compound; space group; method; heat of formation [eV/atom]
Ca4Pt2In5; P2/m; DFT (r2SCAN); -0.67
BaTa12S16; #8; DFT (r2SCAN); -1.23
Fr5CuPoO2; #123; r2SCAN+rVV10; -1.11
NiP4O11 (nickel ultraphosphate); #2; r2SCAN+U; -2.22
Pd5Te; #65; DFT (r2SCAN); -0.16
TiCuGe; #62; DFT (r2SCAN); -0.46
FeCoIr4; #36; DFT (r2SCAN); -0.01
Y2Ni3PtGa4; #115; DFT (r2SCAN); -0.72